DFT results

HSE06+SOC predicts that Nb3TeCl7 [P-3m1, no. 164] (remark: The electrons are so heavy that they may hop rather than move in bands, which the calculation assumes) has a undoped carriers of each sign (900 K) of 1.1e+17 per cm³.

HSE06+SOC gives Bi2Te3-type indium(III) telluride a undoped carriers of each sign (300 K) of 6.4e+20 per cm³, a undoped carriers of each sign (600 K) of 6.6e+20 per cm³ and a undoped carriers of each sign (900 K) of 7e+20 per cm³.

HSE06+SOC gives Sb4Se3 [R-3m] a undoped carriers of each sign (300 K) of 1.4e+20 per cm³, a undoped carriers of each sign (600 K) of 1.5e+20 per cm³ and a undoped carriers of each sign (900 K) of 1.8e+20 per cm³.

HSE06+SOC gives Zn4Te3Se [P-43m, no. 215] a undoped carriers of each sign (900 K) of 3.2e+14 per cm³.

r2SCAN+SOC predicts that alpha-mercury sulfide has a undoped carriers of each sign (900 K) of 5.1e+15 per cm³.

HSE06+SOC predicts that Ca2ZnN2 [I4/mmm, no. 139] has a undoped carriers of each sign (900 K) of 1.5e+16 per cm³.

HSE06+SOC gives silver bismuth sulfide [R-3m, no. 166] a undoped carriers of each sign (600 K) of 1.3e+17 per cm³ and a undoped carriers of each sign (900 K) of 2.4e+18 per cm³.

HSE06+SOC predicts that Ca2ZnSbN [P4/mmm, no. 123] has a undoped carriers of each sign (300 K) of 2.1e+20 per cm³, a undoped carriers of each sign (600 K) of 2.2e+20 per cm³ and a undoped carriers of each sign (900 K) of 2.5e+20 per cm³.

HSE06+SOC gives Sb2TeS2 [R-3m, no. 166] a undoped carriers of each sign (600 K) of 4.3e+15 per cm³ and a undoped carriers of each sign (900 K) of 3.3e+17 per cm³.

r2SCAN+SOC predicts that LaAlGe [I41md] (remark: The undoped crystal's own electrons and holes change the coefficient by 10 μV/K or more up to 10²⁰ per cm³ at 300 K, up to 10²¹ at 600 K and up to 10²¹ at 900 K, and the second set's often at heavier doping and lower temperature too. Those values, of which some even have their sign reversed, hang on the overlap, and on giving electrons and holes the same relaxation time. r2SCAN can close a real gap. HSE06 gives these bands no gap) has a undoped carriers of each sign (300 K) of 1e+20 per cm³, a undoped carriers of each sign (600 K) of 2.1e+20 per cm³ and a undoped carriers of each sign (900 K) of 3.8e+20 per cm³.

r2SCAN+SOC predicts that Ba2Bi2O5 [P4/mmm, no. 123] (remark: The undoped crystal's own electrons and holes change the coefficient by 10 μV/K or more up to 10²⁰ per cm³ at 300 K, up to 10²⁰ at 600 K and up to 10²⁰ at 900 K, and the second set's often at heavier doping and lower temperature too. Those values, of which some even have their sign reversed, hang on the overlap, and on giving electrons and holes the same relaxation time. r2SCAN can close a real gap. HSE06 gives these bands no gap) has a undoped carriers of each sign (300 K) of 2.4e+20 per cm³, a undoped carriers of each sign (600 K) of 2.6e+20 per cm³ and a undoped carriers of each sign (900 K) of 2.8e+20 per cm³.

HSE06+SOC predicts that Nb2Ru3Ge2 [R3m] has a undoped carriers of each sign (600 K) of 8.9e+16 per cm³ and a undoped carriers of each sign (900 K) of 1.7e+18 per cm³.

r2SCAN+SOC gives Ru2As3P [Pm] (remark: The undoped crystal's own electrons and holes change the coefficient by 10 μV/K or more up to 10¹⁸ per cm³ at 600 K and up to 10²⁰ at 900 K, and the second set's often at heavier doping and lower temperature too. Those values hang on the gap, and on giving electrons and holes the same relaxation time. r2SCAN usually makes a gap too narrow. HSE06 gives these bands a gap of 0.84 eV) a undoped carriers of each sign (300 K) of 2.1e+15 per cm³, a undoped carriers of each sign (600 K) of 8.6e+17 per cm³ and a undoped carriers of each sign (900 K) of 1e+19 per cm³.

HSE06+SOC predicts that Bi3ScS6 [R-3] has a undoped carriers of each sign (900 K) of 9e+15 per cm³.

r2SCAN+SOC predicts that Cu2InAlSe2S2 [C2] (remark: The undoped crystal's own electrons and holes change the coefficient by 10 μV/K or more up to 10¹⁸ per cm³ at 900 K, and the second set's often at heavier doping and lower temperature too. Those values hang on the gap, and on giving electrons and holes the same relaxation time. r2SCAN usually makes a gap too narrow. HSE06 gives these bands a gap of 1.71 eV) has a undoped carriers of each sign (600 K) of 5.7e+15 per cm³ and a undoped carriers of each sign (900 K) of 2.4e+17 per cm³.

HSE06+SOC gives CuCd2GaSe4 [I-42m, no. 121] a undoped carriers of each sign (900 K) of 9.5e+15 per cm³.

r2SCAN+SOC predicts that TlTmS2 [R-3m, no. 166] has a undoped carriers of each sign (900 K) of 9.9e+15 per cm³.

HSE06+SOC predicts that C12H2AgBr2N4 [P-1, no. 2] has a undoped carriers of each sign (300 K) of 3.8e+15 per cm³, a undoped carriers of each sign (600 K) of 2.4e+18 per cm³ and a undoped carriers of each sign (900 K) of 2.4e+19 per cm³.

HSE06+SOC gives Ag2CdSiTe3Se [Cm, no. 8] a undoped carriers of each sign (600 K) of 6.7e+14 per cm³ and a undoped carriers of each sign (900 K) of 4.4e+16 per cm³.

HSE06+SOC predicts that Ba2Cd2As3 [C2/m, no. 12] has a undoped carriers of each sign (600 K) of 8.5e+16 per cm³ and a undoped carriers of each sign (900 K) of 1.3e+18 per cm³.

r2SCAN+SOC gives Cd2P3I [C2/c, no. 15] a undoped carriers of each sign (900 K) of 1.5e+16 per cm³.

r2SCAN+SOC gives SrYAgS3 [C2/m] a undoped carriers of each sign (600 K) of 6.1e+14 per cm³ and a undoped carriers of each sign (900 K) of 4.9e+16 per cm³.

r2SCAN+SOC predicts that lanthanum tungsten nitride [R3c, no. 161] (remark: The undoped crystal's own electrons and holes change the coefficient by 10 μV/K or more up to 10¹⁸ per cm³ at 900 K, and the second set's often at heavier doping and lower temperature too. Those values hang on the gap, and on giving electrons and holes the same relaxation time. r2SCAN usually makes a gap too narrow. HSE06 gives these bands a gap of 1.91 eV) has a undoped carriers of each sign (900 K) of 1.1e+17 per cm³.

r2SCAN+SOC gives wurtzite cadmium selenide (remark: The undoped crystal's own electrons and holes change the coefficient by 10 μV/K or more up to 10¹⁸ per cm³ at 900 K, and the second set's often at heavier doping and lower temperature too. Those values hang on the gap, and on giving electrons and holes the same relaxation time. r2SCAN usually makes a gap too narrow. HSE06 gives these bands a gap of 1.45 eV) a undoped carriers of each sign (600 K) of 7.1e+14 per cm³ and a undoped carriers of each sign (900 K) of 4e+16 per cm³.